DFT results

compound & symmetry & method & theoretical fundamental gap from G0W0 without electron–hole interaction [eV] \\
\hline
GeTe₂Se₂S₆O₁₈F₆ & P-1, no. 2 & G₀W₀@r²SCAN, before the exciton & 3.77 \\
Li3Ag3PbBr8 & R3m & G₀W₀@r²SCAN, before the exciton & 3.79 \\
(B₃P₄H₁₆)(BF₄) & Cm, no. 8 & G₀W₀@r²SCAN, before the exciton & 8.59 \\
LiBiS₂ & R-3m, no. 166 & G₀W₀@r²SCAN, before the exciton & 2.19 \\
CaTi₂SnO₆ & Pmc2₁, no. 26 & G₀W₀@r²SCAN, before the exciton & 3.12 \\
AgNbO₃ & R3c, no. 161 & G₀W₀@r²SCAN, before the exciton & 3.64 \\
ZnBe4(CN2)5 & I-4 & G₀W₀@r²SCAN, before the exciton & 6.17 \\
SbAsO₄ & P2₁/m, no. 11 & G₀W₀@r²SCAN, before the exciton & 5.66 \\
NaSbSeS & Cc, no. 9 & G₀W₀@r²SCAN, before the exciton & 2.12 \\